First-principles data

Within BLYP, tetragonal Mo5NbW4 in P4/mmm, No. 123 (remark: doubtful: the k-mesh, or the interpolation on it, may be too coarse) is found to have a density of states within about 0.2 eV of the Fermi energy of 0.626 states/eV per atom.